First-principles data

When calcium on the aluminum site neighboring boron on the aluminum site in AlN (charge +1, spin 1, about C1 symmetry, nucleus: N with 3 Al at 1.90 to 1.92 Å and 1 Ca at 2.25 Å, 3.15 Å from the atom with the most spin) is calculated with hybrid DFT (HSE06), the p-projected spin magnetization within the atom's PAW sphere is 0.488 electrons.